At the PBEsol level, a single Ag atom adsorbed on the Ru(0001) surface at a biaxial tensile strain of 3% (remark: the same calculation in r2SCAN+rVV10 missed its lab check on metal adatoms) shows a ΔE_ads from the free atom (negative = exothermic) of -2.979 eV.
At the RPBE level, a single Ag adatom on Mo(211) (remark: the same calculation in r2SCAN+rVV10 missed its lab check on metal adatoms) shows a ΔE_ads from the free atom (negative = exothermic) of -2.456 eV.
At the PBEsol level, a single B adatom on Cu(100) (remark: not checked against measurements) shows a ΔE_ads from the free atom (negative = exothermic) of -5.947 eV.
At the r2SCAN+rVV10 level, a single W adatom on the Al(111) surface whose outermost layer is one-quarter Cu (remark: this method missed its lab check on metal adatoms; the adatom is metastable, as it's lower once it enters or rearranges the surface; the added element's arrangement is assumed) shows a ΔE_ads from the free atom (negative = exothermic) of -3.423 eV.
According to PBEsol, a single Au adatom on diamond(111), with one H on each top C atom (remark: the same calculation in r2SCAN+rVV10 missed its lab check on metal adatoms) has a ΔE_ads from the free atom (negative = exothermic) of -0.643 eV.
According to rev-vdW-DF2, an isolated Au atom on F–Si(111) with one F bonded to every outermost Si atom (remark: the same calculation in r2SCAN+rVV10 missed its lab check on metal adatoms; the adatom is metastable, as it's lower once it enters or rearranges the surface; an idealized termination) has a ΔE_ads from the free atom (negative = exothermic) of -0.950 eV.
At the rev-vdW-DF2 level, an isolated Co atom on a WSe2 monolayer under 3% in-plane biaxial tensile strain (remark: the same calculation in r2SCAN+rVV10 missed its lab check on metal adatoms; the adatom is metastable, as it's lower once it enters or rearranges the surface) shows a ΔE_ads from the free atom (negative = exothermic) of -2.223 eV.
At the RPBE level, a Mg adatom on Ir(100) (remark: the same calculation in r2SCAN+rVV10 missed its lab check on metal adatoms) shows a ΔE_ads from the free atom (negative = exothermic) of -2.985 eV.
According to r2SCAN+rVV10, an In adatom on Pd(100) (remark: this method missed its lab check on metal adatoms; the slab's magnetism may be an artefact) has a ΔE_ads from the free atom (negative = exothermic) of -4.414 eV.